{"formula": "gas-phase reaction AlMe2I → AlMeI + Me", "xc": "a collision-limit estimate on ωB97M(2)//PBE0-D3(BJ)", "remark": "not checked against measurements", "log10 of an upper bound on the high-pressure rate constant in s⁻¹ (200 °C)": -20.2, "log10 of an upper bound on the high-pressure rate constant in s⁻¹ (300 °C)": -13.6, "log10 of an upper bound on the high-pressure rate constant in s⁻¹ (400 °C)": -8.9}
{"formula": "the gas-phase reaction WF3(OH)3 → WF3(OH)2 + OH", "xc": "a collision-limit estimate on r²SCAN-D4//PBE0-D3(BJ)", "remark": "not checked against measurements", "log10 of an upper bound on the high-pressure rate constant in s⁻¹ (200 °C)": -23.7, "log10 of an upper bound on the high-pressure rate constant in s⁻¹ (300 °C)": -16.3, "log10 of an upper bound on the high-pressure rate constant in s⁻¹ (400 °C)": -11.2}
{"formula": "the gas-phase reaction YBr → Y + Br", "xc": "a collision-limit estimate on CCSD(T)//PBE0-D3(BJ)", "remark": "not checked against measurements; the program warned about an electronic state", "log10 of an upper bound on the high-pressure rate constant in s⁻¹ (200 °C)": -34.3, "log10 of an upper bound on the high-pressure rate constant in s⁻¹ (300 °C)": -25.7, "log10 of an upper bound on the high-pressure rate constant in s⁻¹ (400 °C)": -19.7}
{"formula": "gas-phase reaction [Zn(SMe)2]2 → 2 Zn(SMe)2", "xc": "a collision-limit estimate on ωB97M(2)//PBE0-D3(BJ)", "remark": "not checked against measurements", "log10 of an upper bound on the high-pressure rate constant in s⁻¹ (200 °C)": 4.2, "log10 of an upper bound on the high-pressure rate constant in s⁻¹ (300 °C)": 6.9, "log10 of an upper bound on the high-pressure rate constant in s⁻¹ (400 °C)": 8.7}
{"formula": "gas-phase reaction ZrCl3 → ZrCl2 + Cl", "xc": "a collision-limit estimate on r²SCAN-D4//PBE0-D3(BJ)", "remark": "not checked against measurements; a ground state's spin is unsure", "log10 of an upper bound on the high-pressure rate constant in s⁻¹ (200 °C)": -39.8, "log10 of an upper bound on the high-pressure rate constant in s⁻¹ (300 °C)": -29.9, "log10 of an upper bound on the high-pressure rate constant in s⁻¹ (400 °C)": -22.9}
{"formula": "gas-phase reaction HfCp(NEtMe)3 → HfCp(NEtMe)2 + NEtMe", "xc": "a collision-limit estimate on ωB97M-V//PBE0-D3(BJ)", "remark": "not checked against measurements", "log10 of an upper bound on the high-pressure rate constant in s⁻¹ (200 °C)": -20.8, "log10 of an upper bound on the high-pressure rate constant in s⁻¹ (300 °C)": -13.6, "log10 of an upper bound on the high-pressure rate constant in s⁻¹ (400 °C)": -8.5}
{"formula": "the gas-phase reaction In(NMe2)2(OiPr) → In(NMe2)(OiPr) + NMe2", "xc": "a collision-limit estimate on PBE0-D3(BJ)", "remark": "not checked against measurements", "log10 of an upper bound on the high-pressure rate constant in s⁻¹ (200 °C)": -2.5, "log10 of an upper bound on the high-pressure rate constant in s⁻¹ (300 °C)": 1.4, "log10 of an upper bound on the high-pressure rate constant in s⁻¹ (400 °C)": 4.1}
{"formula": "gas-phase reaction InCl2(NEtMe) → InCl(NEtMe) + Cl", "xc": "a collision-limit estimate on ωB97M(2)//PBE0-D3(BJ)", "remark": "not checked against measurements", "log10 of an upper bound on the high-pressure rate constant in s⁻¹ (200 °C)": -23.1, "log10 of an upper bound on the high-pressure rate constant in s⁻¹ (300 °C)": -15.9, "log10 of an upper bound on the high-pressure rate constant in s⁻¹ (400 °C)": -10.9}
{"formula": "gas-phase reaction Ge(hmds)2 → Ge(hmds) + hmds", "case": "hmds: bis(trimethylsilyl)amido", "xc": "a collision-limit estimate on PBE0-D3(BJ)", "remark": "not checked against measurements", "log10 of an upper bound on the high-pressure rate constant in s⁻¹ (200 °C)": -14.7, "log10 of an upper bound on the high-pressure rate constant in s⁻¹ (300 °C)": -8.2, "log10 of an upper bound on the high-pressure rate constant in s⁻¹ (400 °C)": -3.6}
{"formula": "gas-phase reaction NbCl5(SMe2) → NbCl5 + Me2S", "xc": "a collision-limit estimate on ωB97M(2)//PBE0-D3(BJ)", "remark": "not checked against measurements", "log10 of an upper bound on the high-pressure rate constant in s⁻¹ (200 °C)": 8.5, "log10 of an upper bound on the high-pressure rate constant in s⁻¹ (300 °C)": 10.1, "log10 of an upper bound on the high-pressure rate constant in s⁻¹ (400 °C)": 11.3}
{"formula": "gas-phase reaction TiCl3I → TiCl2I + Cl", "xc": "a collision-limit estimate on PBE0-D3(BJ)", "remark": "not checked against measurements", "log10 of an upper bound on the high-pressure rate constant in s⁻¹ (200 °C)": -23.4, "log10 of an upper bound on the high-pressure rate constant in s⁻¹ (300 °C)": -16.3, "log10 of an upper bound on the high-pressure rate constant in s⁻¹ (400 °C)": -11.4}
{"formula": "gas-phase reaction SiH3Me → SiH2Me + H", "xc": "a collision-limit estimate on ωB97M-V//PBE0-D3(BJ)", "remark": "not checked against measurements", "log10 of an upper bound on the high-pressure rate constant in s⁻¹ (200 °C)": -25.8, "log10 of an upper bound on the high-pressure rate constant in s⁻¹ (300 °C)": -18.3, "log10 of an upper bound on the high-pressure rate constant in s⁻¹ (400 °C)": -13.0}
{"formula": "gas-phase reaction CaCp2 → CaCp + Cp", "xc": "a collision-limit estimate on CCSD(T)//PBE0-D3(BJ)", "remark": "not checked against measurements", "log10 of an upper bound on the high-pressure rate constant in s⁻¹ (200 °C)": -24.2, "log10 of an upper bound on the high-pressure rate constant in s⁻¹ (300 °C)": -16.6, "log10 of an upper bound on the high-pressure rate constant in s⁻¹ (400 °C)": -11.2}
{"formula": "gas-phase reaction Cu(acac)(NH3) → Cu(acac) + NH3", "case": "acac: acetylacetonato", "xc": "a collision-limit estimate on ωB97M(2)//PBE0-D3(BJ)", "remark": "not checked against measurements", "log10 of an upper bound on the high-pressure rate constant in s⁻¹ (200 °C)": 3.3, "log10 of an upper bound on the high-pressure rate constant in s⁻¹ (300 °C)": 5.6, "log10 of an upper bound on the high-pressure rate constant in s⁻¹ (400 °C)": 7.3}
{"formula": "the gas-phase reaction Si(NMe2)3(acac) → Si(NMe2)2(acac) + NMe2", "case": "acac: acetylacetonato", "xc": "a collision-limit estimate on ωB97M(2)//PBE0-D3(BJ)", "remark": "not checked against measurements", "log10 of an upper bound on the high-pressure rate constant in s⁻¹ (200 °C)": -4.2, "log10 of an upper bound on the high-pressure rate constant in s⁻¹ (300 °C)": 0.0, "log10 of an upper bound on the high-pressure rate constant in s⁻¹ (400 °C)": 2.9}
{"formula": "gas-phase reaction SnCl3Br → SnCl2Br + Cl", "xc": "a collision-limit estimate on PBE0-D3(BJ)", "remark": "not checked against measurements", "log10 of an upper bound on the high-pressure rate constant in s⁻¹ (200 °C)": -19.7, "log10 of an upper bound on the high-pressure rate constant in s⁻¹ (300 °C)": -13.2, "log10 of an upper bound on the high-pressure rate constant in s⁻¹ (400 °C)": -8.7}